[transition-state theory on optB88-vdW//r²SCAN+rVV10 (no better than guessing on published processes)] disordered RuO2 layer on Ru(0001), with 3.8 OH per nm² (a model of ruthenium's native oxide) versus amorphous SiO2 with 4.1 OH per nm², initial uptake of MoCl5 with no inhibitor, precursor supplied at 10 Pa (remark: r2SCAN+rVV10 missed its lab check on sticking probabilities; first steps on ideal surfaces, not a film's selectivity; one patch of a glass that a learned potential made; the limits are for a further step that takes 1 s or no time; the slab has a lower form; this approach missed its lab check on selectivity; uptake on SiO2 may be too low; uptake on oxidised Ru may be too high): lower bound on log₁₀(r_Ru,ox/r_SiO2) for oxidized Ru at 400 °C = -0.8, lower bound on log₁₀(r_Ru,ox/r_SiO2) for oxidized Ru at 550 °C = -3.3, upper bound of the log10 uptake-rate ratio of oxidised Ru to SiO2 at 400 °C = 0.4, upper bound of the log10 uptake-rate ratio of oxidised Ru to SiO2 at 550 °C = 1.0